Calculated properties

We ran DFT (LDA) on Al2Ru(001) surface (I4/mmm) (film thickness 4.2 Å) (remark: doubtful: it includes the strain energy of another functional's geometry) and found that its surface energy γ is 1.89 J/m2.
When InAg2Mg2(100) surface (P4/mbm) (film thickness 11.3 Å) is calculated with DFT (r2SCAN), the average nearest-neighbor distance is 2.805 Å, the z_max − z_min of the slab's atomic positions is 9.671 Å and the shortest interatomic distance d_min is 2.755 Å.
When Ga2AlAs3 (C2) is calculated with hybrid DFT (HSE06), the lattice parameter along the a axis is 12.71 Å, the unit-cell parameter b is 5.683 Å, the unit-cell parameter c is 8.038 Å, the D_calc is 4.718 g/cm^3, the average nearest-neighbor distance is 2.459 Å and the β angle of the conventional unit cell is 108.4 degrees.
When the (10-10) surface of Pd2Ag7 (P-31m) (12.8 Å film) is calculated with DFT (r2SCAN), the surface energy γ is 1.26 J/m2.
We ran r2SCAN+D3(BJ)+SOC on a neutral H interstitial in YGa2Sb (P4/mmm) (32-atom cell, from the pure elements) (remark: doubtful: it includes the strain energy of another functional's geometry) and found that its formation enthalpy is 1.11 eV.
When Se substituting for O (site 2 of 3) in SrVP2O8 (C2/m) (1 in 24) is calculated with hybrid DFT (HSE06) (remark: doubtful: it includes the strain energy of another functional's geometry), the substitution energy E_sub is 3.65 eV.
When RhCoRu2Hf8 (I4/mmm) is calculated with DFT (PBEsol), the total magnetic moment per atom is 0.03 μB/atom.
We ran DFT (r2SCAN) on a neutral vacancy on the Ni sublattice (11-fold site) in Ni5FeP (P4/mmm) (supercell size: 28 atoms, reference: pure elements) and found that its formation enthalpy is 1.46 eV.
We ran r2SCAN+D3(BJ)-ATM on a Li-for-Cu substitution in CuYOSe (P4/nmm) (1 of 8 replaced) and found that its substitution energy E_sub is -1.97 eV.
When AuY2(010) surface (Pnma) (film thickness 14.7 Å) is calculated with r2SCAN+D3(BJ), the work function φ is 3.32 eV.
When Nb5Te4 (I4/m) is calculated with vdW-DF2, the DOS within ~0.4 eV of E_F is 0.668 states/eV per atom.
When a neutral vacancy on the Y sublattice (site 1 of 2) in Ga4Au7Y3 (P-1) (28-atom supercell) is calculated with DFT (r2SCAN), the mean outward NN displacement Δr around the defect is -0.013 Å and the maximum host-atom displacement Δr_max is 0.217 Å.